We ran harmonic transition-state theory on RPBE//rev-vdW-DF2 on loss of one I atom from adsorbed SiCl2I2 to the surface, forming SiCl2I* and I*, on Si-terminated Mo5Si3(110) (remark: DFT didn't follow the whole path; the reactant is unbound in this method, so this means little) and found that its log10(kf/s⁻¹) at 200 °C is 10.5, its log10(kf/s⁻¹) at 300 °C is 10.9 and its log10(kf/s⁻¹) at 400 °C is 11.1.
When the etch step (*Si)2(*SiCl)SiCl + Br(g) → Si-Br-Si, with the radical bridging the two atoms whose bond has parted (Br• breaking the Si-Si dimer bond) on Si(100)-(2×1) slab fully Cl-capped at the dimers, one Cl per dimer atom (1.18 nm² supercell) is calculated with rev-vdW-DF2//r²SCAN+rVV10 (remark: r2SCAN+rVV10 missed its lab check on barriers; a barrierless path may exist; other bonds change too; semilocal DFT tends to lower or remove radicals' barriers; the path was followed in a higher electronic state; the saddle covers only part of the step), the energy barrier from the adsorbed state is 0.04 eV.
When the Co-Cl pair (Co on Cu's site and Cl on Cu's site) in Cu [Fm-3m] (108-site supercell, 2.37 Å apart, on lattice sites 2.53 Å apart, sharing 4 host neighbours) is calculated with RPBE on rescaled r²SCAN geometries (remark: the same calculation in r2SCAN missed its lab check on indium's pairs in Cu and Ag), the binding energy Eb (positive values indicate an attractive interaction) is 0.035 eV.
When SiH2Cl2* scission to SiH2Cl* + Cl* on Si-terminated PtSi (011) (axis convention b < a < c) precovered by 15.8 Si nm⁻² (supercell area of 1.58 nm²) is calculated with RPBE//rev-vdW-DF2 (remark: the search may have missed a lower arrangement of the layer), the TS energy vs. gas-phase reactant is 0.93 eV.
When the (Hf_La + Hf_La) complex in hexagonal lanthanum sesquioxide (charge -1, spin 1/2, about C1 symmetry, nucleus: Hf with 6 O at 2.10 to 2.17 Å, part of the defect, 3.79 Å from the atom with the most spin) is calculated with DD-PBE0 on HSE06 geometries (remark: this charge is never the stable one; the cell is far too small for this state; the isotropic part lacks core polarization), the isotropic hyperfine coupling constant of ¹⁷⁷Hf is 14.8 MHz and the dipolar ¹⁷⁷Hf hyperfine coupling constant T (A∥ = a_iso + 2T) is 0.28 MHz.
We ran ωB97M-V/SMD//B3LYP-D4 on Al-P bond breaking by acid hydrolysis (H3O⁺, aqueous) in the AlCl2(H2O)-PH2 cluster model of AlP (3 additional explicit water molecules, 1 M etchant, hydrolysis) (remark: this method missed its lab check; includes the metal's uptake of water; the metal may hold too few waters) and found that its electronic energy ΔE of the prereaction complex referenced to the free reactants is -47.4 kJ mol⁻¹, its ΔE_elec(TS1), H transfer, referenced to separated reactants is -14.8 kJ mol⁻¹, its electronic energy of the intermediate relative to the separated reactants (with the bond whole and no new group other than water on the metal) is -144.7 kJ/mol and its electronic energy change from the isolated reactants to the product complex is -166.0 kJ mol⁻¹.
We ran ωB97X-D3(BJ) on gaseous Ir(EtCp)(SiH3)2(CO) and found that its molecular dipole moment is 5.02 D.
We ran r²SCAN+rVV10//rev-vdW-DF2 on CCHC(O)O on the (111) surface of platinum (remark: the same calculation in rev-vdW-DF2 missed its lab check) and found that its formation energy taking CH4(g), H2O(g) and H2(g) as reference states is 4.80 eV.
When an O atom (bonded to 3 Ga; 2.67 Å from the defect) at an O vacancy holding two H (charge 0; as two H on metals; the missing O was bonded to 2 Ga and 1 Zn; nearest metals Ga at 1.8 Å, Ga at 2.1 Å, Zn at 2.1 Å, Ga at 3.5 Å and Zn at 3.7 Å) in amorphous Ga-Zn oxide (Ga:Zn = 1:1) is calculated with DFT-r2SCAN (remark: such values missed their lab check; a learned potential made the glass), the NQCC C_Q for ¹⁷O is 4.64 MHz and the EFG asymmetry parameter η is 0.42.
We ran ωB97X-D3(BJ) on the transition state of the gas-phase reaction Mo(MeCp)(CO)2(NO) + SiH(OSiH3)3 → MoH(CO)2(NO) + Si(OSiH3)3(cyclo[C(CH3)CHCHCHCH]) (singlet path; second reactant: a molecular model of a hydride; surface modeled: silica) and found that its imaginary frequency magnitude is 49 1/cm, its Mo–Si bond length (additional bond between the reactants) is 3.03 angstrom, its Mo-Si Mayer bond order (extra bond between the reactants) is 0.19 and its sum of Hirshfeld charges on the atoms of the first reactant is 0.32 e.
We ran DFT-PBEsol on monoclinic ZrO2, space group P21/c, with Mg on 6.25% and Mo on 6.25% of cation sites (σ = 0, single SQS configuration, Zr28Mg2Mo2O64) (remark: not checked against measurements) and found that its orientationally averaged ε∞ is 5.51.
We ran harmonic transition-state theory on optB88-vdW//rev-vdW-DF2 on MoO2Cl2(a) → MoO2Cl(a) + Cl(a) on Si-terminated Mo3Si(110) predosed to a coverage of 11.8 O atoms/nm² (supercell area of 1.35 nm²) (remark: the same calculation in rev-vdW-DF2 missed its lab check on clean surfaces' barriers; the layer has a lower arrangement that the search missed; the surface itself rearranges; the layer rearranges into a higher form than its reference, and a lower one may exist; any barrier to entering the layer is left out) and found that its log10 of the reactive sticking coefficient at 300 °C, neglecting site blocking by the layer is -0.1.
We ran DFT-r2SCAN on an O atom (bonded to 1 In and 2 Ga; to 2 In and 2 Ga without the defect; 2.66 Å from the defect) at an O vacancy (charge +2; the missing O was bonded to 1 In, 2 Ga and 1 Zn; nearest metals In at 2.3 Å, Ga at 2.3 Å, Ga at 2.4 Å, Zn at 2.9 Å and Ga at 3.0 Å) in amorphous mixed oxide of indium, gallium and zinc in the atomic proportions 3:2:1 (remark: not checked against measurements; a learned potential made the glass; without the cell's charged background, about 0.2 eV higher per unit of positive charge; with the core hole its sign may differ) and found that its initial-state O 1s core-level binding energy shift relative to the O average in the defect-free film is 0.56 eV and its initial-state oxygen 1s core-electron binding energy minus that of the same atom without the defect is 0.11 eV.
We ran rev-vdW-DF2 on the breakup of surface-bound HCOOH into adsorbed HCO and OH fragments on the (110) face of molybdenum already carrying 7.1 CO per square nanometer (supercell area of 1.12 nm²) (remark: this method missed its lab check on clean surfaces' barriers; any barrier to entering the layer is left out) and found that its TS energy vs. gas-phase reactant is -0.98 eV.
When a surface Ti atom (bonded to H and 8 Si, and to C of the adsorbate; level with the adsorbate-free surface's top heavy atom; one of 2 alike) beside intact adsorbed Ta(NMe2)5 on clean C54-TiSi2(001) slab (adsorbed at a surface density of 0.64 × 10¹⁴ per cm²) is calculated with RPBE ΔSCF on r²SCAN+rVV10 geometries (remark: its lab check passed, but had no case like this; the thin slab distorts; the surface is metastable, as it has a lower form; at best metastable, as a reacted form is lower), the Ti 2p3/2 binding energy shift relative to the substrate peak is 0.43 eV.
We ran DFT-r2SCAN on an O atom (bonded to 1 In and 2 Ga; 1.85 Å from the defect) at an O vacancy (charge +2; the missing O was bonded to 2 Ga and 1 Zn; nearest metals Ga at 1.4 Å, Zn at 2.2 Å, Ga at 2.5 Å, Zn at 2.7 Å and Zn at 2.8 Å) in amorphous In-Ga-Zn oxide (In:Ga:Zn = 2:1:3) (remark: not checked against measurements; a learned potential made the glass; includes a lasting rearrangement of the glass; without the cell's charged background, about 0.2 eV higher per unit of positive charge; with the core hole its sign may differ) and found that its initial-state O 1s core-level binding energy shift relative to the O average in the defect-free film is 0.21 eV and its initial-state oxygen 1s core-electron binding energy minus that of the same atom without the defect is 0.60 eV.